Computed values

crystal & system & functional & remark & result \\
\hline
Si(100)-(2×1), with one H on each dimer atom & etch step (*Si)2(*SiH)SiF + HF(g) + H2O(g) → (*Si)(*SiH)SiF2 + *SiH + H2O(g) (HF breaking the Si-Si back bond, with H2O as the proton's relay), 1.18 nm² cell & r2SCAN+rVV10 & the saddle covers only a later part of the step & ν$_{imag}$ of the transition state (lower bound) 146 cm^-1 \\
(101) face of low cristobalite (SiO$_2$) bearing 4.9 F atoms per nm² & etch step (*O)2SiF2 + HF(g) + HF(g) → (*O)SiF3 + *OH + HF(g) (HF breaking the Si-O back bond, with a second HF as the proton's relay; once the site has reacted with 1 HF), A$_{cell}$ = 1.63 nm² & r2SCAN+rVV10 & - & transition-state imaginary frequency ν‡ (lower limit) 481 cm^-1 \\